Simulation summary

Crystal & Space group & Theory & Result \\
\hline
SrLa5In4 & P4/mmm & r²SCAN & number of electrons in occupied 5d states per La atom 2.2; centroid of the occupied La 5d PDOS (E_F = 0) -1.48 eV; number of electrons in occupied 4f states per La atom 0.1; centroid of the occupied La 4f PDOS (E_F = 0) -0.93 eV; number of electrons in occupied 5s states per In atom 1.2; centroid of the occupied In 5s PDOS (E_F = 0) -5.37 eV \\
K2SrNi(NO2)6 & Fm-3 & r2SCAN+U & number of electrons in occupied 3p states per K atom 6.0; centroid of the occupied K 3p PDOS (E_VBM = 0) -12.78 eV; number of electrons in occupied 3d states per Ni atom 8.3; centroid of the occupied Ni 3d PDOS (E_VBM = 0) -3.29 eV; number of electrons in occupied 2p states per N atom 2.6; centroid of the occupied N 2p PDOS (E_VBM = 0) -7.43 eV \\
BaGa12Ge4 & Im-3 & r²SCAN & number of electrons in occupied 5p states per Ba atom 5.9; centroid of the occupied Ba 5p PDOS (E_F = 0) -13.61 eV; number of electrons in occupied 4s states per Ga atom 1.2; centroid of the occupied Ga 4s PDOS (E_F = 0) -5.85 eV; number of electrons in occupied 4p states per Ga atom 1.9; centroid of the occupied Ga 4p PDOS (E_F = 0) -3.52 eV \\
La6Ag5Sn & Immm & r²SCAN & number of electrons in occupied 5s states per Sn atom 1.4; centroid of the occupied Sn 5s PDOS (E_F = 0) -7.36 eV; number of electrons in occupied 5p states per Sn atom 2.9; centroid of the occupied Sn 5p PDOS (E_F = 0) -1.88 eV \\